At the GGA-PBEsol level, tetragonal tungsten monoboride shows a shear modulus of 217 GPa and a Young's modulus of 542 GPa. Experiment gives WB (β, orthorhombic Bf CrB-type, Cmcm) a Young's modulus of 608 GPa. At the r²SCAN level, the (107) orthorhombic intermetallic SrCa2Zn4 surface in No. 71 shows a work function of 2.92 eV. At the r²SCAN level, rhombohedral intermetallic Pu2Cu17 in No. 166 shows a ratio of the second-greatest to the greatest of the three principal plasma energies of 0.77, a share of sunlight that a flat surface absorbs of 29 %, a transmittance of daylight through a film 200 nm thick of 0.00 %, a plasmonic quality −ε1/ε2 at 555 nm of 0.47, a reflectance at 555 nm of 59 % and a contrast of the reflectance between polarisations at 555 nm of 4 points. At the r²SCAN level, the (010) monoclinic RbAgPS3 surface in No. 14 shows a surface energy of 0.11 J/m2.